DFT results

substitutional Si at a site 2.5 Å below the Mo(111) surface by rev-vdW-DF2 (remark: run without spin, though it may be magnetic) -> height of Si above the clean surface's top atoms -2.55 Å, displacement of Si from the lattice site 0.10 Å, distance from Si to the nearest Mo 2.47 Å, Bader charge of Si -0.27 e, largest displacement of a host atom 0.08 Å
Si_Mo antisite 2.4 Å below the Si-terminated Mo3Si(110) surface by rev-vdW-DF2 -> height of Si above the clean surface's top atoms -2.57 Å, displacement of Si from the lattice site 0.25 Å, distance from Si to the nearest Mo 2.41 Å, distance from Si to the nearest Si 2.49 Å, Bader charge of Si -0.06 e, largest displacement of a host atom 0.25 Å
silicon incorporated at one Al lattice site 4.0 Å beneath the Al3Ta(110) surface (Al-terminated) by rev-vdW-DF2 -> height of Si above the clean surface's top atoms -3.99 Å, displacement of Si from the lattice site 0.02 Å, distance from Si to the nearest Ta 2.61 Å, distance from Si to the nearest Al 2.88 Å, Bader charge of Si -0.96 e, largest displacement of a host atom 0.12 Å
Si in place of one N atom 0.8 Å below the N-terminated ε-TaN(10-11) surface, Si relaxes off the site by rev-vdW-DF2 -> height of Si above the clean surface's top atoms 0.35 Å, displacement of Si from the lattice site 1.35 Å, distance from Si to the nearest N 1.92 Å, Bader charge of Si -0.10 e, largest displacement of a host atom 0.26 Å
substitutional Si at a site 2.2 Å below the W(110) surface by rev-vdW-DF2 -> height of Si above the clean surface's top atoms -2.19 Å, displacement of Si from the lattice site 0.02 Å, distance from Si to the nearest W 2.69 Å, Bader charge of Si -0.22 e, largest displacement of a host atom 0.08 Å
atomic Si on the stepped Ir(211) surface, most favorable site, 1.4 Si atoms nm⁻² by rev-vdW-DF2 -> height of Si above the clean surface's top atoms 0.56 Å, distance from Si to the nearest Ir 2.44 Å, Bader charge of Si 0.79 e
single Si-for-Rh substitution in the uppermost atomic plane of Rh(110) by rev-vdW-DF2 -> height of Si above the clean surface's top atoms -0.20 Å, displacement of Si from the lattice site 0.20 Å, distance from Si to the nearest Rh 2.43 Å, Bader charge of Si 0.62 e, largest displacement of a host atom 0.07 Å